[r²SCAN] Gd1 O28 Sc1 Si8 Y6 (P1, triclinic) (remark: the magnetic order is undecided): net spin moment = 0.16 μB per atom
[r²SCAN] MgHfAs2 (P-3m1), (01-11) surface: E_surf = 0.94 J/m2
[rev-vdW-DF2] F7 Ga1 Pd1 (P1̄, triclinic): enthalpy of formation = -1.83 eV atom⁻¹
[r²SCAN] Mg7 O9 Ru2 (P3̄1m, trigonal): bulk elastic modulus = 183 GPa
[PBEsol] Ba1 Pd1 Zn1 (P4/nmm, tetragonal): shear modulus = 11 GPa, Young's modulus = 30 GPa
[r2SCAN+rVV10] Sb3 Sc4 Te1 (Cmmm, orthorhombic): shear modulus = 44 GPa, Young's modulus = 110 GPa
[r2SCAN+U] Cu2 Hf1 O4 (I4₁/a, tetragonal): shear modulus = 88 GPa, Young's modulus = 234 GPa
[r²SCAN] Rh2 Te2 Y7 (Imm2, orthorhombic): volume per atom = 27.1 Å³ per atom
[r²SCAN] LiY2AsO6 (P21/c), (112) surface: E_surf = 1.31 J/m2
[r²SCAN] C14 Sc9 V6 (C2/m, monoclinic), point defect Hᵢ: Eb of one added H atom = 1.18 eV, ΔV on adding one H atom = -1.2 Å^3, total magnetic moment of the cell with one extra H atom relative to the pristine cell = 0.00 μB
[r²SCAN] In13 Na1 Ni6 (I4̄m2, tetragonal): enthalpy of formation = -0.15 eV atom⁻¹
[r2SCAN+rVV10] As4 Ca5 Cu2 Ga2 S2 (R3m, rhombohedral): net spin moment = 0.00 μB per atom
[r²SCAN] As1 Pd4 S7 (P2₁, monoclinic): enthalpy of formation = -0.33 eV atom⁻¹
[r²SCAN] Sc4Zr2Cu8Be12Zn3 (C2/m), (001) surface: E_surf = 1.87 J/m2
[r²SCAN] Ca6 Ir1 Sr1 (C2/c, monoclinic): calculated energy band gap = 0.00 eV
[r²SCAN] Al2 As2 Co4 K1 (P4/mmm, tetragonal): area-averaged γ of the equilibrium crystal shape (ECS) = 0.80 J/m2, fractional area of the dominant set of symmetry-equivalent faces on the Wulff polyhedron = 54 %, flatness of the minimum-surface-energy crystal shape = 2.75, crystal elongation from the Wulff construction = 1, formation energy ΔEf for a 5 nm crystallite = -0.207 eV atom⁻¹